DFT results

1. AlN(10-10) with coadsorbed OH and H, one on each first-layer Al and N atom, respectively, N atom (in C8H25HfN4; bonded to H, 2 C and Hf) of reacted Hf(NMe2)4 (split into C6H18HfN3 (on O) and C2H7N (with H from the slab, with no bond to the surface)), areal coverage of 1.08 per square nanometer: r²SCAN+rVV10 (remark: the surface is metastable, as it has a lower form; other products may be lower) bond length N-H 1.02 Å, bond length N-C 1.47 Å, bond length N-Hf 2.61 Å, height above the adsorbate-free surface's top heavy atom 1.9 Å
2. substitutional Be on the Ti site in amorphous Ti₄₂Si₈N₅₀, sample mean, one value per site: RPBE on r²SCAN geometries (remark: not checked against measurements; a learned potential made the glass) substitution energy (against bulk Be and bulk Ti) 1.24 eV
3. chlorinated α-Al₂O₃(0001), with 5.1 terminal Cl and 5.1 bridging OH per nm², reaction O-H* + Ti(OiPr)4 → O-Ti(OiPr)3* + iPrOH (first ligand exchange), surface supercell of 1.37 nm²: r²SCAN+rVV10 (remark: this method missed its lab check on barriers; a higher saddle may lie on the way; a lower path may exist; the saddle covers only a later part of the step) activation barrier (from an intermediate) 3.31 eV, transition-state energy (relative to the separated reactants) 1.47 eV
4. Ce-doped ZnO (P63mc, 2.78% of Zn sites substituted, 1.2×10²¹ cm⁻³), periodic neutral dopants, r2SCAN lattice of the undoped material, dopant site symmetry m, SOC not included: LAK on r²SCAN geometries (remark: not checked against measurements; another form is close in energy, and other methods may prefer it) mean energy of the lowest majority-spin Ce f level in the conduction band (above the valence band edge) 2.54 eV, bottom of the lowest majority-spin Ce f level in the conduction band (above the valence band edge) 2.45 eV, top of the lowest majority-spin Ce f level in the conduction band (above the valence band edge) 2.59 eV, filling of the lowest majority-spin Ce f level in the conduction band 99 %, share on Ce of the lowest majority-spin Ce f level in the conduction band 89 %
5. hydrogen-passivated (2×1) reconstruction of the germanium (001) surface, outside the reaction site, reaction I* + H* → HI(g) (recombinative desorption) at the two atoms of one dimer (Ge-I and Sn-H), surface supercell of 2.56 nm²: HSE06-D3(BJ)//r²SCAN+rVV10 (remark: not checked against measurements) reaction energy (to the separated products) 2.14 eV, reaction energy (to the adsorbed products, before desorption) 1.57 eV, desorption energy of the gaseous product 0.57 eV
6. HZO [No. 7], La_Zr-N_O complex, polar orthorhombic phase, Hf and Zr in alternate (001) planes, charge +2, at a 3-fold site of O, C1 symmetry, local vibrational mode: the only one: r2SCAN (remark: its lab check passed, but had no case like this) harmonic wavenumber 936 cm-1, harmonic wavenumber (¹⁵N in place of ¹⁴N at the defect's N) 916 cm-1
7. the reactant complex of the gas-phase protolysis WO(OH)Cl3 + H2O → WO(OH)2Cl2 + HCl, singlet: ωB97M-V//ωB97X-D3(BJ) (remark: not checked against measurements) enthalpy at 298 K relative to the separated reactants -69.8 kJ/mol
8. cubic rhodium aluminide [No. 221], stretched along [110], otherwise unconstrained: r2SCAN (remark: not checked against measurements; in r2SCAN an instability sets in before the peak) engineering tensile strain at the peak stress 25 %
9. initially clean Mo(110) with 1.2 Br atoms added per nm², recoil ejection of MoBr from the surface, single trajectory, E_recoil = 9.467 eV, whole-group kick of MoBr (shared ligands counted) outward along the surface normal, 10 Mo-Mo + 2 Br-Mo anchoring bonds, Mo depth 2.09 Å below the highest atom, 0.84 nm² cell at 0 K: r²SCAN molecular dynamics largest displacement in the slab (as the MoBr comes clear) 0.19 Å
10. cubic carbon [No. 227], Si_C-Hᵢ complex, net spin moment: 1 μB for charge 0, 0 μB for charge -1, metastable defect configuration for charge -1: HISS (remark: the pair isn't bound at some charges; such values missed their lab check) vertical emission energy if radiative (electron capture at charge 0) 1.55 eV, vertical photoionization energy (electron release from charge -1) 1.91 eV, vertical emission energy if radiative (hole capture at charge -1) 4.11 eV, vertical photoionization energy (hole release from charge 0) 4.47 eV
11. amorphous multicomponent oxide with In, Ga and Zn cations in a mole ratio of 2:3:1, In atom (bonded to 6 O; 2.80 Å from the defect) at interstitial H (charge -1; as a hydroxyl; nearest metals In at 2.6 Å, In at 2.7 Å, In at 2.7 Å, In at 2.8 Å and In at 2.9 Å): r2SCAN (remark: such values missed their lab check, which had only other elements; a learned potential made the glass; it may ionize in a larger cell; metals trap two of the electrons, and in HSE06 such forms are almost never as stable as charge +1; includes a lasting rearrangement of the glass) quadrupole coupling C_Q of ¹¹⁵In 137 MHz, field-gradient asymmetry η 0.78
12. orthorhombic rhodium silicide [No. 62], vacancy-mediated magnesium diffusion, Si-site species + V_Si pair, cell setting with b < a < c: PBEsol on r²SCAN geometries (remark: not checked against measurements) solute-vacancy binding energy (positive if they attract) 0.22 eV